First-principles data

t-ZrO$_2$ (at p = 5 GPa) was studied in LDA, where its computed band gap equals 3.84 eV. In experiments on ZrO2 (tetragonal, P42/nmc) at ambient pressure, the band gap is 5.8 eV.
Au$_2$PdIn (P3m1, #156) was studied in WC (remark: doubtful), where its mean Fermi velocity equals 7.764 10⁵ m/s.
Zr$_2$VN$_3$ (P$\bar{3}$m1, #164) was studied in MACE-MPA-0 (machine-learned potential), where its bulk modulus equals 235 GPa.
Within GGA-PBEsol, K2AgP (Cmcm) is found to have an elastic Debye temperature of 217.0 K.